Calculated properties

At the r2SCAN+rVV10 shifted to the HSE06 gap level, La2USe5 [Pnma] shows an a-axis refractive index at 589 nm of 3.01, a b-axis refractive index at 589 nm of 3.30 and a refractive index for 589 nm light polarised parallel to the c-axis of 3.07.

According to DFT (r2SCAN), Al3V12C8 [P6_3/mcm] has a real part of the dielectric constant at a wavelength of 633 nm of 4.5 and an imaginary part of the dielectric function at 633 nm of 24.

According to DFT (r2SCAN), Mn2Co4Sn2C [I4/mmm] has a maximum sphere-projected spin moment of 3.12 μB and a total energy of the lowest non-AM ordering minus that of the lowest AM ordering of -207 meV per magnetic atom.

At the DFT (r2SCAN) level, Ta4Ir5Al [Pmmm] shows a plasma frequency of 5.84 eV, a square root of the mean-square Fermi velocity of 5.61 ×10⁵ m/s, a ρ0λ product of 8.92 ×10⁻¹⁶ Ω m², a smallest intraband plasma frequency of 3.25 eV, a plasma frequency along the direction where it is highest of 7.18 eV and a product of resistivity and electron mean free path along the most favourable axis of 5.82 ×10⁻¹⁶ Ω m².

According to hybrid DFT (HSE06), GeTe3 [Pmm2] has a calculated electronic band gap Eg with SOC included of 0.00 eV.

According to r2SCAN+rVV10, C12H14BiBr5N2 [P2_1] has a calculated minimum direct energy gap of 1.74 eV and a calculated electronic band gap Eg with SOC included of 1.53 eV.

According to r2SCAN+U, IrCrO4 [P2/c] has a chromium site moment of 2.19 μB and an iridium site moment of -0.59 μB.

At the DFT (r2SCAN) level, Pt5PdCa6 [Cmmm] shows a mean atomic volume of 20.9 Å^3/atom.

At the DFT (r2SCAN) level, InCrSc2C [P4/mmm] shows a mean atomic volume of 17.0 Å^3/atom.

At the r2SCAN+rVV10 level, SiI3 [R-3] shows a single-crystal elastic constant C11 of 19.6 GPa, a single-crystal elastic constant C12 of 4.8 GPa, a single-crystal elastic constant C13 of 3.0 GPa, a single-crystal elastic constant C33 of 18.6 GPa, a single-crystal elastic constant C44 of 3.9 GPa and a single-crystal elastic constant C14 of 0.3 GPa.

At the DFT (r2SCAN) level, SrPd2Si2 [P4/nmm] shows a real part of the dielectric constant at a wavelength of 633 nm of -12 and an imaginary part of the dielectric function at 633 nm of 10.

According to DFT (r2SCAN), Ca2Te3O8 [C2/c] has a r2SCAN gap without SOC of 4.12 eV.